Computed values

When CoPtCu (#156) ((0001) in-plane biaxial strain of -1.6%) is calculated with LAK, the average DOS within approximately ±0.2 eV of the Fermi level is 0.684 states/eV per atom, the mean Fermi speed is 4.668 10⁵ m/s, the spin polarization around the Fermi energy is -57.16 % and the maximum site-projected spin moment is 2.126 μB. When Ti2PdZn (#123) ((001) in-plane biaxial strain of -1%) is calculated with vdW-DF, the average DOS within approximately ±0.2 eV of the Fermi level is 1.172 states/eV per atom, the mean Fermi speed is 2.456 10⁵ m/s, the elastic strain energy is 0.573 meV atom⁻¹ and the mean biaxial stress (tension positive) is -0.504 GPa. We ran PBEsol on Ni8CO (#123) (+2% uniaxial deformation along [001]) and found that its average DOS within approximately ±0.2 eV of the Fermi level is 1.360 states/eV per atom, its spin polarization around the Fermi energy is -43.28 %, its maximum site-projected spin moment is 0.654 μB, its elastic strain energy is 3.755 meV atom⁻¹ and its uniaxial stress (+ tensile, − compressive) is 5.671 GPa. When Hf2ZrTiN4 (#65) (at 8 gigapascals) is calculated with PBE, the average DOS within approximately ±0.2 eV of the Fermi level is 0.349 states/eV per atom. We ran PBE on MgTe2 (#166) (remark: doubtful) and found that its average DOS within approximately ±0.2 eV of the Fermi level is 0.130 states/eV per atom. We ran r2SCAN+D3(BJ) on MgSiN2 (#187) (cell parameters taken from MgGeN2) (remark: doubtful) and found that its average DOS within approximately ±0.2 eV of the Fermi level is 0.011 states/eV per atom. We ran PBEsol on Co6TaGeSi (#174) (nonmagnetic calculation) and found that its average DOS within approximately ±0.2 eV of the Fermi level is 1.248 states/eV per atom and its energy difference ΔE relative to the calculation started from ferromagnetic (FM) order is 5.33 meV per Co atom. We ran PBEsol on BaPtZnGa (#160) and found that its average DOS within approximately ±0.2 eV of the Fermi level is 0.490 states/eV per atom and its mean Fermi speed is 5.513 10⁵ m/s.